{"compound": "Co2PdTa4Se12", "space_group": "C2/m, monoclinic", "system": "r2SCAN-optimized geometry with lattice parameters b < a < c", "method": "LAK", "remark": "without dispersion, so weakly bound layers or chains may lie too far apart; its Fermi surface is small, so slight doping could change this greatly", "mean Fermi velocity vF [×10⁵ m/s]": 4.96}
{"compound": "CaCuSn", "space_group": "Imm2, orthorhombic", "system": "crystal structure from r2SCAN, cell edges a, c, b in order of increasing length", "method": "hybrid DFT (HSE06)", "mean Fermi velocity vF [×10⁵ m/s]": 6.20}